zircon-type ZrSiO4, Ce_{Zr} center by DD-RSH-CAM (remark: not checked against measurements) → spectral width of the emission at T = 300 K (h⁺ capture, initial q = -1) 0.77 eV
HfZrO4 (Cmmm), Pd_{Zr} center by DD-RSH-CAM (remark: a charge may not be stable) → free-to-bound emission linewidth at 300 K (electron capture in charge state -1) 0.83 eV